Simulation summary

formula, symmetry, theory, result
CoFeCrSi, F-43m, r²SCAN, reflectance at a wavelength of 450 nm 58 %; reflectance at a wavelength of 550 nm 50 %; reflectance at a wavelength of 633 nm 50 %; reflectance at a wavelength of 650 nm 49 %
Rh2Ga3, I4/mmm, r²SCAN, spectral position of the reflectivity minimum 580 nm; dip reflectivity R_dip 41 %
CuAs2Cl, R3m, r2SCAN + spin-orbit coupling, spin splitting of the valence band 32 meV; energy separation of the spin-split conduction bands 47 meV
LiMnIrH6, F-43m, r²SCAN, electron band mass 0.79 m0
Al3Pu, R-3m, r²SCAN, "plasma energy ħω_p 1.19 eV; Fermi-surface rms average of v_F 1.20 ×10⁵ m/s; product of resistivity and mean free path 48.2 ×10⁻¹⁶ Ω m²; lowest plasma frequency ω_p 1.13 eV; ω_p,max 1.31 eV; product of resistivity and electron mean free path along the most favourable axis 44.9 ×10⁻¹⁶ Ω m²"
FeKCl2F, P4/mmm, r2SCAN+U shifted to the HSE06 gap, RI (long-wavelength limit) 1.70; high-frequency dielectric constant 2.88; refractive index at 589 nm 1.72; static electronic birefringence 0.084; Δn(589 nm) 0.092; V_d 42
Cs2InAmI6, Fm-3m, r2SCAN+rVV10, calculated E_g^SOC 0.00 eV
KNpO5C, P63/mmc, r2SCAN shifted to the HSE06 gap, "absorption threshold for vertical transitions at α = 1 μm⁻¹ 4.65 eV; calculated absorption onset energy minus bandgap 0.64 eV; absorption threshold for vertical transitions at α = 10 μm⁻¹ 7.74 eV; absorption coefficient at 589 nm from direct transitions 0.00 per μm; ideal solar cell efficiency η (thickness L = 0.5 μm, direct absorption) 0.0 %"
Ir2DySi2, P4/nmm, r²SCAN, 11 component of the elastic stiffness tensor in Voigt notation 282 GPa; 12 component of the elastic stiffness tensor in Voigt notation 157 GPa; 13 component of the elastic stiffness tensor in Voigt notation 148 GPa; 33 component of the elastic stiffness tensor in Voigt notation 299 GPa; 44 component of the elastic stiffness tensor in Voigt notation 72.6 GPa; 66 component of the elastic stiffness tensor in Voigt notation 74.2 GPa
CaNiCu4, P-6m2, r²SCAN, enthalpy of formation -0.1 eV/atom
Na2CuAlP2, Ibam, r²SCAN, energy above the ground-state hull 0.0 meV/atom; cohesive energy per atom 3.32 eV/atom; calculated density 3.06 g/cc
Mo5W4Nb, P4/mmm, r²SCAN, volume-specific absorption cross-section σ_abs/V of a small sphere in H₂O (400–700 nm) 10 μm²/μm³; volume-specific absorption cross-section σ_abs/V of a small sphere in H₂O (700–1350 nm) 4.1 μm²/μm³
Pu3PaRb3S8, R-3m, r2SCAN+rVV10, μ_0M 0.41 T
Sc2Cr4Al3C3, C2/c, r²SCAN, net spin moment 0.0 Bohr magnetons per atom
SnRhMnO6, P42nm, r2SCAN+U, μ_0M 0.24 T
Be4KP3, P4/mmm, r²SCAN, energy separation ΔE to the next valence band 0.00 eV